Calculated properties

When BaClI [F-43m, no. 216] (using the SrClI cell parameters) is calculated with PBE, the theoretical E_g is 4.5 eV.
When WZrS4 [P2/m, no. 10] (at 0.5 GPa) is calculated with rev-vdW-DF2, the theoretical E_g is 0.0 eV.
We ran PBE on Nb2TaPO10 [P-4, no. 81] and found that its theoretical E_g is 2.8 eV.
We ran RPBE+D3 on Zn2Na2CSe [P4mm, no. 99] ([001] axis strained uniaxially by +2.4%) and found that its theoretical E_g is 0.6 eV.